Computed values

With r²SCAN+rVV10, we obtain for Ag5GaTe6 (space group C2/m) an electric field gradient V_zz at Ga of 3.05 ×10²¹ V/m², a η_Q(Ga) of 0.03, an absolute value of the nuclear quadrupole coupling constant of gallium of 12.6 MHz and a frequency of the uppermost Ga NQR line of 6.31 MHz.

With r²SCAN+rVV10, we obtain for AlNaTe2 (space group I4/mcm) an electric field gradient V_zz at Na of 0.33 ×10²¹ V/m², a η_Q(Na) of 0.00, an absolute value of the nuclear quadrupole coupling constant of sodium of 0.822 MHz, a frequency of the uppermost Na NQR line of 0.411 MHz, an electric field gradient V_zz at Al of -0.42 ×10²¹ V/m² and a η_Q(Al) of 0.00.